First-principles data

Cu3AlGa2Te6 [P31m] by PET-OMat-S (machine-learned potential) → volume 28.4 Å³ per atom
TiZrHfN$_{2}$ [Cm] by DFT-PBEsol → volume 13.0 Å³ per atom
Ga$_{2}$TiHf$_{3}$Si$_{4}$ [Cm] by DFT-r2SCAN → volume 16.3 Å³ per atom
SnPt$_{2}$U [P6$_{3}$/mmc] by DFT-PBEsol → volume 21.1 Å³ per atom
Al$_{6}$Cu$_{2}$Ir$_{5}$Co [Pm] by MACE-MPA-0 (machine-learned potential) → volume 14.0 Å³ per atom
Zn$_{2}$HgCdSe$_{4}$ [Pm] by DFT-HSE06 → volume 26.0 Å³ per atom
Mg4Zr4Pd7Pt [Cm] by DFT-PBEsol → volume 17.5 Å³ per atom
BaGaGe [P-6m2] by WC → volume 27.2 Å³ per atom